DFT results

amorphous In-Ga-Zn-O (In:Ga:Zn = 3:1:1), In atom (neighbours O at 2.14, 2.17, 2.25, 2.25 and 2.28 Å; H at 1.84 Å; nearest metal Ga at 3.02 Å; 1.84 Å from the defect) at an O vacancy holding two H (charge +2; as one H on metal and a hydroxyl; the missing O was bonded to 4 In; nearest metals In at 2.1 Å, In at 2.5 Å, In at 2.6 Å, In at 3.1 Å and In at 3.7 Å) / r2SCAN ΔSCF (remark: not checked against measurements; a learned potential made the glass; without the cell's charged background, about 0.2 eV higher per unit of positive charge) / In 3d XPS binding energy shift vs. the mean over In atoms in the defect-free film -0.05 eV
amorphous In-Ga-Zn oxide (In:Ga:Zn = 10:1:1), In atom (neighbours O at 2.08, 2.10, 2.17, 2.19 and 2.23 Å; nearest metal Zn at 3.15 Å; 2.33 Å from the defect) at an O vacancy (charge +2; the missing O was bonded to 2 In and 1 Zn; nearest metals Zn at 1.9 Å, In at 2.2 Å, In at 2.3 Å, In at 3.2 Å and In at 3.5 Å) / HSE06 ΔSCF on r2SCAN geometries (remark: not checked against measurements; a learned potential made the glass; without the cell's charged background, about 0.2 eV higher per unit of positive charge) / In 3d XPS binding energy shift vs. the mean over In atoms in the defect-free film 0.44 eV
a-In-Ga-O (cation ratio In:Ga = 1:5), In atom (with a share of the trapped electrons; neighbours O at 2.18, 2.19, 2.19, 2.21 and 2.53 Å; nearest metal In at 2.86 Å; 3.7 Å from the defect) at interstitial H (charge -1; as a hydroxyl; nearest metals Ga at 2.5 Å, Ga at 2.6 Å, Ga at 2.8 Å, Ga at 3.0 Å and Ga at 3.2 Å) / LAK ΔSCF on r2SCAN geometries (remark: not checked against measurements; a learned potential made the glass; metals trap two of the electrons, and in HSE06 such forms are almost never as stable as charge +1; includes a lasting rearrangement of the glass; without the cell's charged background, about 0.2 eV higher per unit of positive charge) / In 3d XPS binding energy shift vs. the mean over In atoms in the defect-free film -0.35 eV
amorphous In-Ga-Zn-O (In:Ga:Zn = 4:1:1), In atom (neighbours O at 2.01, 2.12, 2.12, 2.27 and 2.31 Å; nearest metal Zn at 3.01 Å; 2.61 Å from the defect) at an O vacancy (charge +2; the missing O was bonded to 3 In and 1 Ga; nearest metals Ga at 2.3 Å, In at 2.6 Å, In at 2.6 Å, In at 2.6 Å and Zn at 2.7 Å) / HSE06 ΔSCF on r2SCAN geometries (remark: not checked against measurements; a learned potential made the glass; without the cell's charged background, about 0.2 eV higher per unit of positive charge) / In 3d XPS binding energy shift vs. the mean over In atoms in the defect-free film 0.66 eV
a-In-Zn-O (cation ratio In:Zn = 5:1), In atom (neighbours O at 2.10, 2.15, 2.20 and 2.20 Å; H at 1.82 Å; nearest metal Zn at 3.28 Å; 1.82 Å from the defect) at an O vacancy holding two H (charge 0; as two H on metals; the missing O was bonded to 3 In; nearest metals In at 1.8 Å, In at 2.3 Å, In at 2.4 Å, In at 3.1 Å and In at 3.3 Å) / LAK ΔSCF on r2SCAN geometries (remark: not checked against measurements; a learned potential made the glass) / In 3d XPS binding energy shift vs. the mean over In atoms in the defect-free film 0.39 eV